First-principles data

With r²SCAN, we obtain for LaHO₂ [P2₁/m, #11] a directionally averaged hole effective mass (harmonic mean) of 2.888 mₑ.
Calculations on Sb4Se3Te3 [Pmn21] (-1% biaxial strain in the (010) plane) with LDA (remark: doubtful: the gap is so narrow that the bands may be inverted) yield a directionally averaged hole effective mass (harmonic mean) of 0.797 mₑ.
With PBEsol, we obtain for HfZr₂TiO₈ [C222, #21] (remark: doubtful) a directionally averaged hole effective mass (harmonic mean) of 2.755 mₑ.
Calculations on Au₂BiS₃ [P2₁/c, #14] with mBJ yield a directionally averaged hole effective mass (harmonic mean) of 0.973 mₑ.
Calculations on Tl₂Cd₂Cl₃I₃ [P-4m2, #115] with WC yield a directionally averaged hole effective mass (harmonic mean) of 0.496 mₑ.
Calculations on ZrSiO₄ (zirconium silicate) [F-43m, #216] with PBEsol (remark: doubtful) yield a directionally averaged hole effective mass (harmonic mean) of 2.084 mₑ.
With r²SCAN, we obtain for Zn₂SiO₄ (zinc silicate) [I-42d, #122] (-0.75% biaxial strain in the (001) plane) a directionally averaged hole effective mass (harmonic mean) of 2.929 mₑ, an elastic strain energy of 0.569 meV atom⁻¹ and a mean in-plane stress σ_∥ (positive = tensile) of -0.974 GPa.
Calculations on CdZnS₂ [P3m1, #156] (+1% uniaxial strain along [11-20]) with PBE yield a directionally averaged hole effective mass (harmonic mean) of 0.393 mₑ, an elastic strain energy of 0.331 meV atom⁻¹ and a tension-positive uniaxial stress of 0.605 GPa.